Computed values

## wurtzite AlN in P63mc, Sc on Al's site next to Si on Al's site, charge +1, atom: Sc with 4 N at 2.03 to 2.09 Å, part of the defect
r2SCAN results
Sc Bader charge q (ground state): 1.86 e